Calculated properties

Crystal & Space group & System & Method & Remark & Result \\
\hline
CuPt$_{4}$ & I4/mmm & - & PBEsol & - & wavenumber of the lowest-lying optical phonon at the Brillouin zone centre (negative if imaginary) 61.83 cm^-1 \\
PdPtHf$_{4}$ & P4/mmm & - & MACE-MPA-0 (machine-learned potential) & - & wavenumber of the lowest-lying optical phonon at the Brillouin zone centre (negative if imaginary) 60.63 cm^-1 \\
ScSbNi$_{2}$O$_{6}$ & R3 & ε$_{biax}$ = -1.5% in the (11$\bar{2}$0) plane, all other strains zero & r²SCAN & not the ground state & wavenumber of the lowest-lying optical phonon at the Brillouin zone centre (negative if imaginary) 183.2 cm^-1 \\
Fe$_{2}$MnSi & Fm$\bar{3}$m & under uniaxial strain of +0.75% in the [001] direction & PET-OMat-S (machine-learned potential) & - & wavenumber of the lowest-lying optical phonon at the Brillouin zone centre (negative if imaginary) 264.8 cm^-1 \\
ReZrS$_{2}$Te$_{2}$ & P3m1 & - & rVV10 & - & wavenumber of the lowest-lying optical phonon at the Brillouin zone centre (negative if imaginary) 21.97 cm^-1 \\
ordered Sn$_{0.25}$Si$_{0.75}$ & Pmmn & under biaxial strain of -1.5% in the (010) plane & LDA & - & wavenumber of the lowest-lying optical phonon at the Brillouin zone centre (negative if imaginary) 68.73 cm^-1 \\
AuFe$_{4}$Nb & F$\bar{4}$3m & lattice parameters set to ZrFe$_{4}$Au values & MACE-MPA-0 (machine-learned potential) & - & wavenumber of the lowest-lying optical phonon at the Brillouin zone centre (negative if imaginary) 97.50 cm^-1 \\
AgNa$_{2}$Cl$_{3}$ & Immm & under biaxial strain of +2% in the (001) plane & PET-OMat-S+D3(BJ) (machine-learned potential) & - & wavenumber of the lowest-lying optical phonon at the Brillouin zone centre (negative if imaginary) 49.38 cm^-1 \\
L12 Pd$_{3}$Fe & Pm$\bar{3}$m & under biaxial strain of +4.5% in the (110) plane & MEAM (force field) & - & wavenumber of the lowest-lying optical phonon at the Brillouin zone centre (negative if imaginary) 92.86 cm^-1 \\
ordered Hf$_{0.25}$Zr$_{0.5}$Ti$_{0.25}$O$_{2}$ & P$\bar{4}$2m & under biaxial strain of -0.5% in the (100) plane & r²SCAN & - & wavenumber of the lowest-lying optical phonon at the Brillouin zone centre (negative if imaginary) 116.1 cm^-1; average ε$_{∞}$ 5.243; long-wavelength index of refraction (isotropic average) 2.290 \\
TiPtPd2 & P4/mmm & - & LDA & - & wavenumber of the lowest-lying optical phonon at the Brillouin zone centre (negative if imaginary) 125.8 cm^-1 \\
CuMo$_{4}$Nb$_{3}$ & I4/mmm & - & r²SCAN & - & wavenumber of the lowest-lying optical phonon at the Brillouin zone centre (negative if imaginary) 106.0 cm^-1 \\
Rb3SeO4H & P-43m & - & PBEsol & - & wavenumber of the lowest-lying optical phonon at the Brillouin zone centre (negative if imaginary) 43.55 cm^-1; average ε$_{∞}$ 2.611; long-wavelength index of refraction (isotropic average) 1.616; double refraction (n$_{e}$ − n$_{o}$) 0.000 \\
HgAt$_{2}$ & P4$_{2}$/nmc & - & r²SCAN+D3(BJ) & - & wavenumber of the lowest-lying optical phonon at the Brillouin zone centre (negative if imaginary) 10.89 cm^-1 \\
TiNaSe$_{2}$ & I$\bar{4}$m2 & - & PBEsol & - & wavenumber of the lowest-lying optical phonon at the Brillouin zone centre (negative if imaginary) 47.95 cm^-1 \\
B$_{4}$N$_{2}$AsP & Pm & under 4.5 GPa pressure & SevenNet-0 (machine-learned potential) & doubtful: it relaxed to a cell whose proportions differ from the given one's by over 8% & wavenumber of the lowest-lying optical phonon at the Brillouin zone centre (negative if imaginary) 195.7 cm^-1 \\
Y$_{3}$As$_{2}$Bi & P$\bar{3}$m1 & under biaxial strain of +1.6% in the (0001) plane & r²SCAN & - & wavenumber of the lowest-lying optical phonon at the Brillouin zone centre (negative if imaginary) 81.66 cm^-1 \\
CdI2-type VI$_{2}$ & P$\bar{3}$m1 & under uniaxial strain of +3% in the [1$\bar{1}$00] direction & r²SCAN+D3(BJ) & - & wavenumber of the lowest-lying optical phonon at the Brillouin zone centre (negative if imaginary) 88.20 cm^-1 \\
ordered RbSrAs$_{0.5}$Sb$_{0.5}$ & P4mm & - & r²SCAN & - & wavenumber of the lowest-lying optical phonon at the Brillouin zone centre (negative if imaginary) 26.57 cm^-1 \\
AuSr$_{2}$ & Pnnm & - & HISS & - & wavenumber of the lowest-lying optical phonon at the Brillouin zone centre (negative if imaginary) 33.45 cm^-1 \\
ZnBe$_{3}$S$_{3}$Se & P3m1 & - & r²SCAN & - & wavenumber of the lowest-lying optical phonon at the Brillouin zone centre (negative if imaginary) 78.54 cm^-1 \\
Pt$_{2}$YSc & Amm2 & - & PBEsol & - & wavenumber of the lowest-lying optical phonon at the Brillouin zone centre (negative if imaginary) 74.77 cm^-1; λ$_{e}$-ph 0.364; electronic MFP λ$_{e}$ (T = 300 K) 5.925 nm \\
white tin (Sn) & - & +1% uniaxial deformation along [001], cell otherwise fixed & PET-MAD-S 1.6 (machine-learned potential) & - & wavenumber of the lowest-lying optical phonon at the Brillouin zone centre (negative if imaginary) 39.78 cm^-1 \\
ZnBeS$_{2}$ & Pmn2$_{1}$ & - & SG4 & - & wavenumber of the lowest-lying optical phonon at the Brillouin zone centre (negative if imaginary) 80.99 cm^-1 \\
Rb2AgRhH6 & P-3m1 & - & PBEsol & - & wavenumber of the lowest-lying optical phonon at the Brillouin zone centre (negative if imaginary) 11.88 cm^-1 \\
Na2LiRhH6 & P-3m1 & +1.6% biaxial strain in the (0001) plane, other dimensions held & AM05 & - & wavenumber of the lowest-lying optical phonon at the Brillouin zone centre (negative if imaginary) 109.1 cm^-1 \\
HfPt2Ga & P63/mmc & - & r²SCAN & - & wavenumber of the lowest-lying optical phonon at the Brillouin zone centre (negative if imaginary) 61.84 cm^-1 \\
ZrGe$_{2}$ & Cmcm & - & MACE-MPA-0 (machine-learned potential) & - & wavenumber of the lowest-lying optical phonon at the Brillouin zone centre (negative if imaginary) 95.74 cm^-1 \\
AuAg$_{3}$TeSe & R3 & ε$_{biax}$ = +1.6% in the (0001) plane, all other strains zero & PBEsol & - & wavenumber of the lowest-lying optical phonon at the Brillouin zone centre (negative if imaginary) 46.25 cm^-1 \\
CrCo$_{2}$Te$_{4}$ & P$\bar{4}$2m & - & BEEF-vdW & not the ground state; doubtful & wavenumber of the lowest-lying optical phonon at the Brillouin zone centre (negative if imaginary) 43.21 cm^-1 \\
NiSr$_{2}$BaO$_{4}$ & C2/c & - & HSE06 & - & wavenumber of the lowest-lying optical phonon at the Brillouin zone centre (negative if imaginary) -581.5 cm^-1 \\
VGeAs & I4mm & - & PET-OMAD-S (machine-learned potential) & - & wavenumber of the lowest-lying optical phonon at the Brillouin zone centre (negative if imaginary) 172.3 cm^-1 \\